DFT results

H-covered Ge(001)-2×1, reaction SiH4(g) + H* → SiH3* + H2(g) (exchange with a surface group; the molecule's Si atom gives one of its own H atoms to the leaving group, and takes the surface's) at a surface Ge atom, 2.56 nm² cell | RPBE//r2SCAN+rVV10 (remark: not checked against measurements) | adsorption energy before reaction, E(adsorbed) − E(separated) 0.17 eV | reaction energy with both reactants and products at infinite separation -0.12 eV | reaction energy from separated reactants to adsorbed products, before desorption -0.04 eV | desorption energy of the gas-phase product -0.08 eV
CH3N adsorbate on a Si/Ti-terminated (131) slab of C54-type TiSi2 (bulk axes a < b < c) | rev-vdW-DF2 | Bader net charge Q_ads -1.31 e | ΔΦ_ads at an area of 1.11 nm² per adsorbate -0.29 eV | highest adsorbate normal-mode frequency (harmonic approximation) 2974 1/cm
cubic NiAl (space group Pm-3m, no. 221), zinc diffusing by the vacancy mechanism, Al-site substitutional–vacancy pair, vacancy also on the Al site | PBEsol on r2SCAN geometries (remark: the same calculation in r2SCAN missed its lab check; an upper bound) | extrinsic diffusion activation energy (fixed vacancy concentration) 1.99 eV
H-terminated Si0.75Ge0.25(001)-(2×1) apart from the reaction site, pseudomorphically strained to Si (−1.0%), reaction SiHCl3(g) → SiHCl2* + Cl* (dissociative adsorption) at the two atoms of one dimer (bare Si and bare Si), 2.36 nm² simulation cell | transition-state theory on rev-vdW-DF2//r2SCAN+rVV10 (remark: r2SCAN+rVV10 missed its lab check on barriers; one random arrangement of the alloy) | lg(k/s⁻¹), adsorbed state → TS, at 800 °C 10.8 | lg(k/s⁻¹), adsorbed state → TS, at 1000 °C 11.0
amorphous In-Zn oxide (In:Zn = 1:3), Zn atom (bonded to 4 O; 3.37 Å from the defect) at an O vacancy (charge +2; the missing O was bonded to 1 In and 3 Zn; nearest metals Zn at 2.1 Å, In at 2.2 Å, Zn at 2.3 Å, Zn at 2.4 Å and In at 3.4 Å) | r²SCAN (remark: such values missed their lab check; a learned potential made the glass; includes a lasting rearrangement of the glass) | nuclear quadrupole coupling constant C_Q of ⁶⁷Zn -19.4 MHz | asymmetry parameter η of the electric field gradient tensor 0.80
substrate-free HfO2 film with a thickness of 6 cation layers, cut parallel to the (100) plane of the polar Pca21 crystal, polar axis c, 1×2 cell, bare, doped with 1 Al for Hf and 1 interstitial H per 51 Å² cell, dopants in the middle layers | LDA on r2SCAN+rVV10 geometries (remark: not checked against measurements; the doped film is only metastable) | Al doping energy ΔE with uptake of corundum Al2O3 and H2O and release of m-HfO2 0.460 eV per Al | absolute change on doping in the vacuum-level difference between the two faces 0.09 eV
gas-phase reaction MoOI4 → MoI4 + O | PBE0-D3(BJ) (remark: not checked against measurements) | reaction enthalpy at 298 K 443.7 kJ/mol | molar reaction entropy at 298 K, 1 bar 125 J/(mol K)
the aqueous cleavage of the Si-Cl bond of SiCl(OH)2-Cl by HF2⁻, 3 further explicit waters, etchant at 1 mol/L, associative path | PBE0-D3(BJ)/SMD//B3LYP-D4 (remark: this method missed its lab check) | free energy of the pre-reaction complex with respect to the isolated reactants at 25 °C -2.8 kJ/mol | ΔG of TS1 for Si-F bond formation at 25 °C with respect to the separate reactants 36.3 kJ/mol | ΔG(INT) vs. separated reactants (adduct, 25 °C) -15.0 kJ/mol | Gibbs free energy change ΔG on going from the separated reactants to the second TS (Si–Cl scission) at 25 °C -9.1 kJ/mol | ΔG of the product complex vs. separated reactants (25 °C) -67.4 kJ/mol
amorphous In-Ga-Zn oxide (In:Ga:Zn = 4:2:3), O atom (bonded to 2 In and 2 Zn at 1.96 to 2.12 Å), defect-free, quenched sample 4 | LAK on r2SCAN geometries (remark: such values missed their lab check; a learned potential made the glass) | C_Q(¹⁷O) -1.54 MHz
amorphous mixed oxide of indium, gallium and zinc in the atomic proportions 3:1:2, 10 non-hydroxyl O atoms (those within 4 Å of the defect) at interstitial H (charge -1; as a hydroxyl; nearest metals Zn at 2.5 Å, Ga at 2.9 Å, In at 2.9 Å, Ga at 2.9 Å and In at 3.0 Å) | r²SCAN (remark: not checked against measurements; a learned potential made the glass; it may ionize in a larger cell; metals trap two of the electrons, and in HSE06 such forms are almost never as stable as charge +1; without the cell's charged background, about 0.2 eV higher per unit of positive charge) | average initial-state O 1s core-level binding energy shift relative to the same atoms in the defect-free structure 0.24 eV
gaseous C2F4, name: tetrafluoroethylene | ωB97M-V//ωB97X-D3(BJ) (remark: not checked against measurements; spin-contaminated; the ion is at best metastable) | vertical detachment energy (VDE) of the anion 1.90 eV
a-InGaZnO4 obtained at a quenching rate of 270 K ps⁻¹, O atom (bonded to 1 In, 2 Ga and 1 Zn; 2.51 Å from the defect) at an O vacancy holding two H (charge 0; as two H on metals; the missing O was bonded to 2 In and 2 Zn; nearest metals Zn at 1.8 Å, Zn at 2.0 Å, In at 2.2 Å, Ga at 3.4 Å and Ga at 3.5 Å) | r²SCAN (remark: such values missed their lab check; a learned potential made the glass; includes a lasting rearrangement of the glass) | C_Q(¹⁷O) 2.33 MHz | asymmetry parameter η of the electric field gradient tensor 0.61